First-principles data

Compound & System & Method & Remark & Activation barrier relative to the adsorbed reactant [eV] \\
\hline
the reaction Ir(MeCp)(chd)* → Ir(MeCp)* + chd* on Ir(211) precovered with 7.7 NH per nm² & 1.82 nm² cell, chd: 1,3-cyclohexadiene & r2SCAN+rVV10//rev-vdW-DF2 & the same calculation in rev-vdW-DF2 missed its lab check on clean surfaces' barriers; an adsorbate's ring lies on the surface, and has nearly left its metal; the barrier may be far too high, as the path may not begin at the reactant's lowest pose; a lower path may have been missed; DFT didn't follow the whole path & 2.16 \\